DFT results

KAg2SbSe4 in I-42m
functional: HSE06 hybrid DFT
remark: without LO-TO splitting
maximum zone-center phonon frequency (no LO-TO splitting): 256 1/cm